At the DFT (r2SCAN) level, Sn2Se3(0001) (R-3c, rhombohedral) (9.7 Å film) shows a work function Φ of 4.77 eV.
At the hybrid DFT (HSE06) level, Ti4GaC2As(11-20) (P-6m2, hexagonal) (4.6 Å film) shows a work function Φ of 3.94 eV.
At the mBEEF level, a (10-10) thin film of MgPd3Cu2 (about 7 Å thick ({211} on the underlying cubic axes), with Au for the outermost Cu) shows a work function Φ of 5.01 eV.
According to r2SCAN+SOC, the (110) surface of HfZr4C5 (I4/mmm) (7.0 Å film) has a work function Φ of 3.73 eV.
According to DFT (LDA), a (100) thin film of Au2InSn (about 8 Å thick ({11-20} on the underlying hexagonal axes), with Bi for the outermost In) has a work function Φ of 4.63 eV.
At the DFT (PBEsol) level, a (11-20) film of PdSe (about 11 Å thick) shows a work function Φ of 5.19 eV.
According to v2-sregTM, RhNi3(0001) (P63/mmc, hexagonal) (4.1 Å film) has a work function Φ of 5.11 eV.
According to DFT (LDA), Mg5Cu(10-10) (P-62m, hexagonal) (9.2 Å film) has a work function Φ of 3.56 eV.